Simulation summary

* LiCuMgSiS4 in I-4, no. 82: AFQMC on cohesion (against r2SCAN) cohesive energy correction ΔE_coh from AFQMC 0.05 eV per atom
* B3 beryllium sulfide: AFQMC on cohesion (against r2SCAN+rVV10) cohesive energy correction ΔE_coh from AFQMC -0.14 eV per atom
* ilmenite cadmium metastannate: AFQMC on cohesion (against r2SCAN) cohesive energy correction ΔE_coh from AFQMC 0.02 eV per atom
* NaLiS in P4/nmm, no. 129: AFQMC on cohesion (against r2SCAN+rVV10) cohesive energy correction ΔE_coh from AFQMC 0.00 eV per atom
* copper(I) sulfide in Cmc21, no. 36: AFQMC on cohesion (against r2SCAN) cohesive energy correction ΔE_coh from AFQMC -0.14 eV per atom
* Mg3Be4CO2N2 in R-3m: AFQMC on cohesion (against r2SCAN) cohesive energy correction ΔE_coh from AFQMC -0.12 eV per atom
* Ge2O(BO3)2 in Cm: AFQMC on cohesion (against r2SCAN) cohesive energy correction ΔE_coh from AFQMC -0.03 eV per atom
* Y2HgS4 in I-4m2, no. 119: AFQMC on cohesion (against r2SCAN+rVV10) cohesive energy correction ΔE_coh from AFQMC -0.08 eV per atom